First-principles data

crystal  symmetry  case  functional  result
Nd2Ir2O7  Fd-3m  -  r2SCAN  density 9.28 g/cm³
Cd2SnGeN4  I-42m  -  HSE06  calculated least direct gap 0.79 eV; calculated band gap with spin-orbit coupling 0.78 eV
In6AlAs7  Cm  -  HSE06  calculated band gap 0.71 eV
Sn2GeO6  P21/c  -  HSE06  volume 11.1 Å³/atom
CoTiSbO6(100) surface  Cmm2  on: cation  r2SCAN+U  adsorption energy of H2O on a metal or metalloid ion -1.17 eV; adsorption energy of NH3 on a metal or metalloid ion -1.21 eV; adsorption energy of H2O on a metal or metalloid ion less that of NH3 0.04 eV
Cd2Sn7Te10  P-3m1  -  r2SCAN  energy above competing phases 28 meV/atom; states at Fermi level 0.29 per eV per atom
K24Hg4BiAsTe10  R3m  -  r2SCAN+rVV10  volume 41.0 Å³/atom
Sr2Th3Sn3C(0001) surface  P63/mcm  -  r2SCAN  work function 2.60 eV